Calculated properties

## Pr<sub>3</sub>Th<sub>4</sub>N<sub>7</sub> in R3, rhombohedral
r2SCAN, from the optical spectrum results
plasma energy of the free electrons: 4.48 eV

## LiMgGa<sub>2</sub> in P4<sub>2</sub>/mnm, tetragonal
r2SCAN, from the optical spectrum results
plasma energy of the free electrons: 5.75 eV

## SrY<sub>3</sub>Te<sub>4</sub> in R3m, rhombohedral
r2SCAN, from the optical spectrum results
plasma energy of the free electrons: 2.83 eV

## FeW<sub>2</sub>O<sub>6</sub> in Immm, orthorhombic, wavelength: 633, thickness: 10
r2SCAN, from the optical spectrum results
plasma energy of the free electrons: 3.60 eV

## ScTi<sub>13</sub>N<sub>16</sub> in P4/mmm, tetragonal
r2SCAN, from the optical spectrum results
plasma energy of the free electrons: 5.17 eV

## CaScO2 in Fd-3m
r2SCAN, from the optical spectrum results
plasma energy of the free electrons: 4.56 eV

## Ba3LaZr2Ti2N8 in Cm
r2SCAN+rVV10, from the optical spectrum results
plasma energy of the free electrons: 2.21 eV

## BaNd<sub>3</sub>CuTe<sub>4</sub> in R3m, rhombohedral
r2SCAN, from the optical spectrum results
plasma energy of the free electrons: 3.23 eV

## TiGaAl<sub>2</sub> in I4/mmm, tetragonal
r2SCAN, from the optical spectrum results
plasma energy of the free electrons: 4.59 eV

## K2AgAu2 in Imm2
r2SCAN+rVV10, from the optical spectrum results
plasma energy of the free electrons: 4.13 eV

## Ho<sub>3</sub>Sc<sub>2</sub>Al<sub>4</sub> in P6<sub>3</sub>/mcm, hexagonal
r2SCAN, from the optical spectrum results
plasma energy of the free electrons: 2.18 eV

## AgAl in P-6m2
r2SCAN, from the optical spectrum results
plasma energy of the free electrons: 6.70 eV

## SrCa<sub>2</sub>LaIr in P4/mmm, tetragonal
r2SCAN, from the optical spectrum results
plasma energy of the free electrons: 2.71 eV

## LiMgGa in Pnma, orthorhombic
r2SCAN, from the optical spectrum results
plasma energy of the free electrons: 3.83 eV

## Ba2SnSbO6 in Fm-3m
r2SCAN, from the optical spectrum results
plasma energy of the free electrons: 3.66 eV

## NaW<sub>3</sub>O<sub>8</sub> in Amm2, orthorhombic
r2SCAN, from the optical spectrum results
plasma energy of the free electrons: 4.99 eV